At the DFT-HSE06 level, Mn₂Ga₂Ge (space group P3̄m1, #164) shows a density of states within about 0.4 eV of the Fermi energy of 0.493 states/eV per atom, a spin polarization near the Fermi level of -38.55 % and a largest local spin magnetic moment μ_spin of 3.621 Bohr magnetons. At the PBEsol+SOC level, AlB₂ (aluminum diboride) (space group P6/mmm, #191) shows a density of states within about 0.4 eV of the Fermi energy of 0.127 states/eV per atom. At the DFT-HSE06 level, Sc₄AuGa₃ (space group P4/mmm, #123) shows a density of states within about 0.4 eV of the Fermi energy of 0.447 states/eV per atom. At the HISS level, neutral interstitial hydrogen (Hᵢ) in AuSn₂Sb (space group R3̄m, #166) (simulation box of 28 atoms) shows a density of states within about 0.4 eV of the Fermi energy of 0.343 states/eV per atom. At the DFT-PBEsol level, Ti₃Fe₈Al (space group P3m1, #156) shows a density of states within about 0.4 eV of the Fermi energy of 1.171 states/eV per atom, a spin polarization near the Fermi level of -5.99 % and a largest local spin magnetic moment μ_spin of 1.179 Bohr magnetons. At the optB88-vdW level, Nb₃Mo₂Co (space group P4/mmm, #123) shows a density of states within about 0.4 eV of the Fermi energy of 0.932 states/eV per atom. According to DFT-r2SCAN, Hg4Po3Te (space group Pm-3m) has a density of states within about 0.4 eV of the Fermi energy of 0.534 states/eV per atom and a mixing energy relative to HgPo and HgTe in the Fm3̄m structure of 3.935 meV per atom. According to vdW-DF3-opt2, a substitutional silver impurity at the chromium site (Ag_Cr) in MoSi2-type Cr₂Al (substituted fraction x = 1/18) has a density of states within about 0.4 eV of the Fermi energy of 0.738 states/eV per atom. According to SG4, a substitutional yttrium impurity at the bismuth site (Y_Bi) in La₂BiO₂ (space group I4/mmm, #139) (substituted fraction x = 1/5) has a density of states within about 0.4 eV of the Fermi energy of 0.222 states/eV per atom. According to DFT-PBEsol, a substitutional silver impurity at the palladium site (Ag_Pd) in A15 Ti₃Pd (substituted fraction x = 1/8) has a density of states within about 0.4 eV of the Fermi energy of 1.300 states/eV per atom. According to DFT-r2SCAN, a substitutional hafnium impurity at the tantalum site (Hf_Ta) (site 1 of 2) in Ta₄W₅Mo (space group P4/mmm, #123) (substituted fraction x = 1/16) has a density of states within about 0.4 eV of the Fermi energy of 0.618 states/eV per atom. At the DFT-PBEsol level, a substitutional gallium impurity at the niobium site (Ga_Nb) in CuAu-type NbIr (substituted fraction x = 1/16) shows a density of states within about 0.4 eV of the Fermi energy of 0.799 states/eV per atom. At the DFT-r2SCAN level, a substitutional gallium impurity at the indium site (Ga_In) in AgInSe₂ (silver indium selenide) (space group R3̄m, #166) (substituted fraction x = 1/7) shows a density of states within about 0.4 eV of the Fermi energy of 0.279 states/eV per atom. According to MGGAC, Be₁₂Fe (space group I4/mmm, #139) has a density of states within about 0.4 eV of the Fermi energy of 0.176 states/eV per atom. At the DFT-r2SCAN level, a substitutional lead impurity at the arsenic site (Pb_As) (5-fold site) in LaIrPdAs₂ (space group P4/nmm, #129) (substituted fraction x = 1/16) (remark: doubtful: the differences between the cells may be largely numerical noise or rounding) shows a density of states within about 0.4 eV of the Fermi energy of 0.420 states/eV per atom. According to DFT-HSE06, perovskite strontium ferrate(IV) has a density of states within about 0.4 eV of the Fermi energy of 0.080 states/eV per atom, a spin polarization near the Fermi level of 98.74 % and a largest local spin magnetic moment μ_spin of 3.638 Bohr magnetons. As measured, SrFeO3 (Pm-3m) has an ordered moment of 2.7 μB (perovskite, for Fe, 77 K, helical spin structure). According to PBEsol+SOC, Fe₃Ni (space group Pm3̄n, #223) has a density of states within about 0.4 eV of the Fermi energy of 0.994 states/eV per atom, a largest local spin magnetic moment μ_spin of 2.599 Bohr magnetons and a maximum absolute local orbital moment of 0.066 Bohr magnetons. At the DFT-r2SCAN level, a substitutional oxygen impurity at the sulfur site (O_S) in 1T-tantalum disulfide (x_O = 12.5%) shows a density of states within about 0.4 eV of the Fermi energy of 0.449 states/eV per atom. According to DFT-PBEsol, a substitutional lithium impurity at the copper site (Li_Cu) in Cu₂Al₃ (space group P3̄m1, #164) (substituted fraction x = 1/12) has a density of states within about 0.4 eV of the Fermi energy of 0.286 states/eV per atom. According to MS-PBEl, the neutral vanadium vacancy (Vac_V) in V₆PtGa (space group Pm3̄, #200) (simulation box of 32 atoms) has a density of states within about 0.4 eV of the Fermi energy of 1.077 states/eV per atom. According to DFT-PBEsol, neutral interstitial nitrogen (Nᵢ) in Nb₂Ti₃C₅ (space group R3̄m, #166) (simulation box of 40 atoms) has a density of states within about 0.4 eV of the Fermi energy of 0.280 states/eV per atom. According to TM, TaWN₂ (space group Cmc2₁, #36) has a density of states within about 0.4 eV of the Fermi energy of 0.408 states/eV per atom. According to BEEF-vdW, In₄NAs₂Sb (space group R3m, #160) has a density of states within about 0.4 eV of the Fermi energy of 0.129 states/eV per atom. At the DFT-PBEsol level, a substitutional indium impurity at the aluminum site (In_Al) (next to 1 N) in Al₈C₃N₄ (space group R3̄m, #166) (substituted fraction x = 1/24) shows a density of states within about 0.4 eV of the Fermi energy of 0.105 states/eV per atom. At the r²SCAN+SOC level, a neutral Pd-on-Y antisite in YScPd2 (space group Fm-3m) (32-atom cell) shows a density of states within about 0.4 eV of the Fermi energy of 0.593 states/eV per atom. According to HISS+SOC, MoAl₅ (space group C2/c, #15) has a density of states within about 0.4 eV of the Fermi energy of 0.209 states/eV per atom. According to DFT-HSE06, InAl₂N₂As (space group Cm, #8) has a density of states within about 0.4 eV of the Fermi energy of 0.034 states/eV per atom. At the r²SCAN+SOC level, a neutral V vacancy in NbVAl2 (space group P4/mmm) (32-atom cell) shows a density of states within about 0.4 eV of the Fermi energy of 0.577 states/eV per atom. At the HISS level, a neutral Li interstitial in Ba2Zr6O13 (space group C2/m) (42-atom cell) shows a density of states within about 0.4 eV of the Fermi energy of 0.095 states/eV per atom. According to MS-PBEl, BaPtSi₃ (space group I4mm, #107) has a density of states within about 0.4 eV of the Fermi energy of 0.319 states/eV per atom. At the DFT-r2SCAN level, neutral interstitial hydrogen (Hᵢ) in La₂AlGe₂ (space group P4/mbm, #127) (simulation box of 30 atoms) shows a density of states within about 0.4 eV of the Fermi energy of 0.469 states/eV per atom. At the DFT-HSE06 level, Zr₃Fe₃NiGe₂ (space group P31m, #157) shows a density of states within about 0.4 eV of the Fermi energy of 0.405 states/eV per atom, a spin polarization near the Fermi level of -11.37 % and a largest local spin magnetic moment μ_spin of 3.148 Bohr magnetons.